Computed values

With DFT (r2SCAN), we obtain for CuF [I4/mmm, #139] a magnetic moment per atom of 0.00 μB/atom.
With r2SCAN+rVV10, we obtain for AlNbIrTe5 [P2_1/m, #11] a V/N of 27.7 Å3/atom.
Calculations on HfTiMn3Si [R3m, #160] with DFT (r2SCAN) yield a crystal density of 8.08 g cm⁻³, an E_compound − E_competing phases of 46 meV per atom, a cohesive energy (E_coh) of 4.62 eV per atom and a total DOS at the Fermi energy of 0.63 per eV per atom.
With DFT (r2SCAN), we obtain for LaVMnB6 [Imm2, #44] a ΔEf of -0.61 eV per atom.
With linear response in PBEsol, we obtain for CoPd2Te2 [Ibam, #72] a λ of 0.16.
With diffusion Monte Carlo on cohesion (with LDA's fixed nodes), we obtain for K2SiO3 [Cmcm, #63] a diffusion Monte Carlo cohesive energy of 4.99 eV per atom.
Calculations on Sc9Ti16N30 [C2/m] with DFT (r2SCAN) yield a ΔEf of -1.81 eV per atom.
Calculations on Sr2ZnCoO4 [P2_1/m, #11] with r2SCAN+U yield a maximum atomic magnetic moment μ_max of 2.43 Bohr magnetons, a saturation magnetisation μ_0M_s of 0.00 T and a FM stabilisation energy against the most favourable competing order of -32 meV per magnetic atom.
Calculations on the (01-12) surface of MnSnO3 [R3c] with r2SCAN+U (remark: may be polar) yield a surface energy γ of 1.40 J/m^2.
Calculations on Co3Al2 [I4/mmm, #139] with DFT (PBEsol) yield a ΔEf of -0.41 eV per atom.
Calculations on TiSbTe4 [C2/m, #12] with r2SCAN+rVV10 yield a crystal density of 6.17 g cm⁻³, an E_compound − E_competing phases of 30 meV per atom, a cohesive energy (E_coh) of 3.39 eV per atom and a total DOS at the Fermi energy of 0.36 per eV per atom.
With derived from VASP (SCAN) and from the RPA on formation and cohesion (on r2SCAN's orbitals), we obtain for antiperovskite Sc3AlN an unsigned error in the DFT E_form relative to RPA of 0.08 eV per atom.